Calculated properties

Calculations on a neutral selenium vacancy defect in pyrite palladium diselenide (supercell size: 24 atoms) with DFT (PBEsol) yield a mean outward relaxation of the nearest neighbours around the defect of -0.006 Å and a largest displacement magnitude among host-lattice atoms of 0.213 Å.
Calculations on Pb<sub>6</sub>SeS<sub>5</sub> (010) [C2/m] (thickness t = 19.2 Å) with DFT (PBE) yield a theoretical minimum vertical band gap of 0.284 eV.
Calculations on Sc<sub>3</sub>Cd<sub>2</sub>AgSn<sub>3</sub> [Amm2] with DFT (PBE) yield a theoretical band gap E<sub>g</sub> of 0.00 eV.
With DFT-LDA, we obtain for chalcopyrite zinc germanium phosphide [I-42d] (remark: doubtful: it includes the strain energy of another functional's geometry) an E<sub>f</sub> of -0.20 eV atom⁻¹. When ZnGeP2 (I-42d) is measured, the formation enthalpy is -0.251 eV/atom.